{"compound": "aqueous cleavage of the Si-O bond of Si(CH=CH2)(OH)2-OSiH3 (a cluster model of a low-k film or a silane's monolayer) by acid hydrolysis with H3O⁺", "system": "3 additional explicit waters, etchant concentration 1 mol/L, direct mechanism with no adduct formation, alternative to the lowest-energy path located", "method": "ωB97M-V/SMD//B3LYP-D4", "remark": "this method missed its lab check; probably too high, as the hydronium must stay beside the bond", "overall free-energy barrier ΔG‡ (25 °C, largest climb from the reactants or any earlier minimum) [kJ/mol]": 100.3}